Computed values

| formula | space group | method | net magnetic moment [μB per atom] |
|---|---|---|---|
| AlAsO4 | P2/c | r2SCAN+rVV10 | 0.00 |
| La2MgNiO6 | C2/m | r2SCAN+U | 0.00 |